HSE gives B4SbAs3 (No. 215) (remark: doubtful: it includes the strain energy of another functional's geometry) an alloy formation enthalpy from the F-43m parent compounds BSb and BAs of 57.15 meV/atom.